At the DFT (r2SCAN) level, the (Au_Si + H_i) complex in diamond cubic Si in Fd-3m (total magnetic moment 1 μB for q = -1 and 0 μB for q = -2) (remark: one charge would lose its carrier to a band; such values missed their lab check) shows an E_rel (q = -1, from the q = -2 geometry) of 0.09 eV, a Huang–Rhys factor on the q = -1 potential energy surface, starting from the q = -2 structure of 5.9, an effective vibrational energy ħΩ of the charge -1 state along the -1/-2 configuration coordinate of 15 meV, an E_rel (q = -2, from the q = -1 geometry) of 0.12 eV, a Huang–Rhys factor on the q = -2 potential energy surface, starting from the q = -1 structure of 7.6 and an effective vibrational energy ħΩ of the charge -2 state along the -1/-2 configuration coordinate of 16 meV.
At the DFT (r2SCAN) level, a Bi_Hf center in baddeleyite-type HfO2 (total magnetic moment 1 μB for q = 0 and 0 μB for q = -1) (remark: one charge is never the lowest (negative U); such values missed their lab check) shows an E_rel (q = 0, from the q = -1 geometry) of 0.77 eV, a Huang–Rhys factor on the q = 0 potential energy surface, starting from the q = -1 structure of 13, an effective vibrational energy ħΩ of the charge 0 state along the 0/-1 configuration coordinate of 49 meV, an E_rel (q = -1, from the q = 0 geometry) of 0.85 eV, a Huang–Rhys factor on the q = -1 potential energy surface, starting from the q = 0 structure of 15 and an effective vibrational energy ħΩ of the charge -1 state along the 0/-1 configuration coordinate of 50 meV.
At the hybrid DFT (HSE06) level, a Ge_N center in beta-Si3N4 (at the N site with 3 Si neighbors (average distance 1.73 Å), spin moment 0 μB in the +3 charge state and 1 μB in the +2 charge state, with the +3 charge state in a metastable structure) (remark: a lower electronic state was found; one charge is never the lowest (negative U); such values missed their lab check) shows an E_rel (q = +3, from the q = +2 geometry) of 1.30 eV and an E_rel (q = +2, from the q = +3 geometry) of 1.76 eV.